Computed values

We ran DFT (r2SCAN) on a (100) slab of CuPd<sub>2</sub>Mg in Fm-3m (outermost layer a half-occupied layer of Pd, subsurface MgCu) and found that its surface energy is 1.73 J/m2. We ran DFT (r2SCAN) on a (001) slab of FeCu<sub>2</sub>Ba<sub>2</sub>F<sub>12</sub> in P-1 (outermost layer a half-occupied layer of F, subsurface a half-occupied layer of F and Cu) and found that its surface energy is 0.68 J/m2. When a (100) slab of spinel zinc gallium oxide (outermost layer a half-occupied layer of Zn, subsurface 2 O) is calculated with DFT (r2SCAN), the surface energy is 1.38 J/m2. We ran DFT (r2SCAN) on a (010) slab of Cu<sub>5</sub>Ba<sub>10</sub>O<sub>17</sub> in P-1 (outermost layer a half-occupied layer of Cu, subsurface O, Ba and O) and found that its surface energy is 0.86 J/m2. When a (010) slab of IrLaO<sub>3</sub> in Pnma (outermost layer a half-occupied layer of Ir, subsurface O) is calculated with DFT (r2SCAN), the surface energy is 1.65 J/m2. We ran r2SCAN+rVV10 on a (102) slab of ordered HgTe<sub>0.5</sub>Se<sub>0.25</sub>S<sub>0.25</sub> in I-42m (outermost layer Hg<sub>4</sub>Te<sub>2</sub>SeS, subsurface Hg<sub>4</sub>Te<sub>2</sub>SeS) and found that its surface energy is 0.26 J/m2. We ran r2SCAN+rVV10 on a (11-1) slab of Cs<sub>3</sub>NaPt<sub>2</sub>(CN)<sub>8</sub>·3H<sub>2</sub>O in C2/c (outermost layer N, subsurface C, NH, Cs (out of CsC), C, H, Pt (out of PtN), a half-occupied layer of C<sub>2</sub>O<sub>2</sub>, N (out of PtN), C (out of CsC), Cs, N and H) and found that its surface energy is 0.29 J/m2. When a (110) slab of Pt<sub>6</sub>Ca<sub>2</sub>B in Fm-3m (outermost layer 2 Pt, subsurface Ca<sub>2</sub>Pt<sub>2</sub>B) is calculated with DFT (r2SCAN), the surface energy is 1.73 J/m2. We ran DFT (r2SCAN) on a (110) slab of GaLiNa<sub>2</sub>As<sub>2</sub> in Cmce (outermost layer Na, subsurface As and Ga) and found that its surface energy is 0.60 J/m2. We ran DFT (r2SCAN) on the (0001) surface of Sc4IrZnGa2 in R-3m (ending in half a plane of Zn over Sc) and found that its surface energy is 1.43 J/m2. When the (11-1) surface of Y2O2(O2) in C2/m (ending in O over O and Y) is calculated with DFT (r2SCAN), the surface energy is 0.99 J/m2. We ran DFT (r2SCAN) on a (0001) slab of Zr<sub>5</sub>Ge<sub>3</sub>N in P6<sub>3</sub>/mcm (outermost layer a half-occupied layer of Zr<sub>2</sub>N, subsurface Zr<sub>3</sub>Ge<sub>3</sub>) and found that its surface energy is 1.88 J/m2.